Simulation summary

Formula, Case, Theory, Remark, Result
non-crystalline InGaZnO4, "O atom (bonded to 1 Ga and 2 Zn; 3.24 Å from the defect) at an O vacancy (charge 0; the missing O was bonded to 2 In and 1 Zn; nearest metals Zn at 1.7 Å, In at 1.8 Å, In at 2.2 Å, Zn at 2.7 Å and Zn at 3.1 Å)", LAK on r2SCAN geometries, such values missed their lab check; a learned potential made the glass, quadrupole coupling C_Q of ¹⁷O 4.77 MHz
amorphous In-Ga-O with In:Ga = 1:2, "O atom (bonded to 1 In and 2 Ga at 1.83 to 2.13 Å), undefected host, quenched structure no. 2", r²SCAN, such values missed their lab check; a learned potential made the glass, quadrupole coupling C_Q of ¹⁷O 4.65 MHz; field-gradient asymmetry η 0.42
amorphous oxide with a metal composition of In:Ga:Zn = 1:3:2, "O atom (bonded to 1 In, 1 Ga and 1 Zn at 1.80 to 2.19 Å), undefected host, quenched structure no. 2", r²SCAN, such values missed their lab check; a learned potential made the glass, quadrupole coupling C_Q of ¹⁷O 5.21 MHz; field-gradient asymmetry η 0.63
amorphous oxide with a metal composition of In:Ga:Zn = 4:2:3, "O atom (neighbours Zn at 1.93 Å (which has 3 O), Zn at 2.02 Å (4 O), In at 2.17 Å (4 O), In at 2.18 Å (5 O); 2.6 Å from the defect) at an O vacancy holding one H (charge +1; as H on metal; the missing O was bonded to 2 In and 1 Zn; nearest metals In at 2.0 Å, Zn at 2.1 Å, In at 2.1 Å, Ga at 3.5 Å and In at 3.5 Å)", LAK on r2SCAN geometries, such values missed their lab check; a learned potential made the glass, quadrupole coupling C_Q of ¹⁷O -2.23 MHz; field-gradient asymmetry η 0.53
amorphous oxide with a metal composition of In:Ga:Zn = 2:1:2, "O atom (bonded to 3 In at 2.04 to 2.11 Å), undefected host, quenched structure no. 4", HSE06 on r2SCAN geometries, such values missed their lab check; a learned potential made the glass, quadrupole coupling C_Q of ¹⁷O 3.91 MHz
amorphous oxide with a metal composition of In:Ga:Zn = 2:1:1, "O atom (bonded to 3 In and 1 Ga at 1.92 to 2.27 Å), undefected host, quenched structure no. 5", r2SCAN with semicore states, such values missed their lab check; a learned potential made the glass, quadrupole coupling C_Q of ¹⁷O 3.68 MHz
amorphous In-Ga oxide (In:Ga = 2:1), "O atom (bonded to 4 In; 3.41 Å from the defect) at an O vacancy (charge 0; the missing O was bonded to 2 In and 1 Ga; nearest metals In at 1.5 Å, In at 1.8 Å, Ga at 1.9 Å, Ga at 3.5 Å and In at 3.6 Å)", HSE06 on r2SCAN geometries, such values missed their lab check; a learned potential made the glass, quadrupole coupling C_Q of ¹⁷O 2.48 MHz
amorphous In-Ga-Zn oxide (In:Ga:Zn = 1:2:1), "O atom (bonded to 1 In and 2 Ga; to 2 In and 1 Ga without the defect; 1.84 Å from the defect) at an O vacancy holding one H (charge -1; as H on metal; the missing O was bonded to 1 In, 1 Ga and 1 Zn; nearest metals In at 2.0 Å, Zn at 2.1 Å, Ga at 2.6 Å, Ga at 3.2 Å and Zn at 3.5 Å)", LAK on r2SCAN geometries, "such values missed their lab check; a learned potential made the glass; metals trap two of the electrons, and in HSE06 such forms are almost never as stable as charge +1; includes a lasting rearrangement of the glass", quadrupole coupling C_Q of ¹⁷O 2.85 MHz
amorphous oxide with a metal composition of In:Ga:Zn = 1:1:2, "O atom (bonded to 1 In, 2 Ga and 1 Zn; to 2 Ga and 1 Zn without the defect; 2.88 Å from the defect) at interstitial H (charge -1; as H on metal; nearest metals Ga at 1.6 Å, Zn at 2.1 Å, Zn at 3.0 Å, In at 3.2 Å and Zn at 3.3 Å)", LAK on r2SCAN geometries, such values missed their lab check; a learned potential made the glass; usually not the lowest form at this charge; includes a lasting rearrangement of the glass, quadrupole coupling C_Q of ¹⁷O 3.07 MHz
amorphous oxide with a metal composition of In:Ga:Zn = 3:1:1, "O atom (bonded to 1 In, 2 Ga and 1 Zn at 1.89 to 2.21 Å), undefected host, quenched structure no. 4", r²SCAN, such values missed their lab check; a learned potential made the glass, quadrupole coupling C_Q of ¹⁷O -3.15 MHz; field-gradient asymmetry η 0.21